Compound, Symmetry, Case, Theory, Remark, Electron band mass [m₀], measured
Ba2BiPO6, Fm-3m, -, rMS-RPBEl, doubtful, 0.40, -
C6H4Te4, P2_1/c, -, LDA, -, 1.10, -
AuTlI4 (gold thallium iodide), C2/m, -, rev-vdW-DF2, doubtful: the gap is so narrow that the bands may be inverted, 0.33, -
cinnabar-type HgSe, -, -, rev-vdW-DF2, -, 1.21, HgSe (F-43m): electron mass = 0.03 m_e (density-of-states)
In3Ga4P6As, Cm, -0.75% biaxial strain in the (100) plane, PBEsol, -, 0.07, -
C6H8N2O2Se, P2_1/c, same cell size and shape as C6H8N2O2S, r²SCAN+D3(BJ), -, 1.49, -
V2S5 (vanadium sulfide), Pmmn, -, HSE06+D3(BJ), -, 1.13, -
Sr2SeI2, R-3m, -, BEEF-vdW, -, 0.83, -
C6H10Cl4N4Pt, P-1, at 1.5 GPa, HISS, -, 2.40, -
La2TaNbN4O2, Pm, same cell size and shape as Y2TaNbN4O2, HLE16, doubtful, 4.90, -
CaO, P63/mmc, -, PBEsol, -, 0.80, "CaO (phase not stated): electron mass = 0.68 m_e (700 to 800 K, polaron, Hall mobility)"
InAlPSb, P-4m2, -, r2SCAN, -, 0.10, -